compound, symmetry, system, theory, result
Sr5V3O13, P63/m, -, r2SCAN meta-GGA, B_0 74 GPa
monoclinic CsKSr2Mg8Al6Si2N16 (102), "P2/m, monoclinic", -, r2SCAN meta-GGA, surface formation energy 1.20 J/m^2
monoclinic Rb4Nb9O16, "Cm, monoclinic", -, r2SCAN meta-GGA, cell volume per atom 14.1 Å^3/atom
orthorhombic LiB6C, "Amm2, orthorhombic", -, HSE06 hybrid DFT, theoretical E_gap 2.04 eV
tetragonal LiReAl2, "P4/mmm, tetragonal", -, r2SCAN meta-GGA, crystal density 7.11 g/cm3; atomization energy per atom 4.26 eV atom⁻¹; density of states at the Fermi level 0.39 per eV per atom
KZn3InSe5, P212121, -, r2SCAN meta-GGA, B_0 43 GPa
monoclinic NaSc6HfTa2C6F6, "C2/m, monoclinic", -, r2SCAN meta-GGA, B_0 77 GPa
monoclinic Mg2SnGeN4, "Pc, monoclinic", -, HSE06 hybrid DFT, cell volume per atom 12.7 Å^3/atom
CuNbO4, I41md, -, r2SCAN meta-GGA, B_0 199 GPa
triclinic Y11Al23Ge2N36, "P1, triclinic", -, r2SCANh, cell volume per atom 12.3 Å^3/atom
KSc(CO3)2, R-3, -, r2SCAN meta-GGA, cell volume per atom 12.8 Å^3/atom
RbInO2, P3121, -, r2SCAN+rVV10, crystal density 4.90 g/cm3; decomposition energy (negative if stable) 165 meV/atom; atomization energy per atom 3.94 eV atom⁻¹
orthorhombic KPtSn (101), "Pnma, orthorhombic", -, r2SCAN meta-GGA, r2SCAN energy change on adsorption of CO2 without dissociation -1.42 eV
tetragonal ZrNiSi2 (102), "P4/nmm, tetragonal", -, r2SCAN meta-GGA, work function φ 4.37 eV
tetragonal Zr2Ti5Al13, "P4/mmm, tetragonal", -, r2SCAN meta-GGA, modulus of rigidity 76 GPa; Young's modulus 185 GPa
orthorhombic TiNiGe (210), "Pnma, orthorhombic", slab: large, RPBE, E_ad of H using RPBE -0.72 eV